Calculated properties

Calculations on C42F28 (space group P-1) with r2SCANh yield a calculated Eg (direct) of 2.000 eV.
With hybrid DFT (HSE06), we obtain for TiCr2CdO6 (space group R3) a formation energy of -2.32 eV atom⁻¹.